## monoclinic I4 Li2 Sr1 [C2/m, #12]
r2SCAN+rVV10 results
ΔHf: -1.59 eV/atom

## cubic In1 Re1 Zr2 [Fm-3m, #225]
r²SCAN results
G: 51 GPa
Young's modulus of elasticity: 137 GPa

## orthorhombic Sn5 Sr3 [Cmcm, #63], (221) surface plane
r²SCAN results
remark: perhaps lowered by a distortion
surface energy σ: 0.52 J/m²

## monoclinic bismuth selenite [P21/c, #14]
HSE results
calculated band-gap energy: 4.79 eV

## GePN3 [P21]
r2SCAN+rVV10 results
bulk modulus B0: 118 GPa

## LaGaOSe2 [Pca21]
HSE results
calculated smallest direct gap: 2.50 eV

## hexagonal Ca1 P2 Sn2 [P63/mmc, #194], scheme: MBD-FI, parts: layers
HSE06 without dispersion (on r2SCAN+rVV10's structures) results
E_exf (HSE06, no dispersion): -0.1 meV/Å^2

## In5Sn2Bi5 [C2/m], (001) surface
r2SCAN+rVV10 results
surface energy σ: 0.49 J/m²

## rhombohedral Au3 K3 Sb2 [R-3m, #166], neutral vacancy on the Au sublattice
r2SCAN+rVV10 results
total magnetic moment difference (cell with one vacancy minus perfect cell): 1 μB

## tetragonal indium monotelluride [I4/mcm, #140]
r2SCAN+rVV10 results
ρ: 6.28 g/cm^3
E_compound − E_competing phases: 67 meV atom⁻¹
cohesive energy: 2.95 eV/atom
DOS(EF): 0.02 per eV per atom
experiment: density = 6.29 g/cm³ (298 K)

## tetragonal Cr7 Fe1 O48 Sb8 Sr16 [I4/m, #87]
r2SCAN+U results
V/N: 12.3 Å3/atom

## tetragonal Bi1 Ga1 Sn2 [I-42d, #122]
r2SCAN+rVV10 results
average energy of a set of vacancies: 1.28 eV